With r2SCAN+rVV10, we obtain for I41/amd TiO2 (anatase) as a freestanding (110) slab 12 cation layers thick (bare) (remark: not checked against measurements) a longitudinal surface stress along the 5.34 Å edge of the surface cell (negative if compressive) of -1.30 N/m, a surface stress ⊥ 5.34 Å cell edge (+ tensile, − compressive) of 0.70 N/m and a magnitude of the surface shear stress along the 5.34 Å cell edge of 0.98 N/m.